At the SevenNet-0 (machine-learned potential) level, Co<sub>2</sub>CuAu<sub>3</sub>In<sub>6</sub> (No. 10) shows a transverse speed of sound in a polycrystal of 1.325 km/s and an elastic Debye temperature of 162.7 K.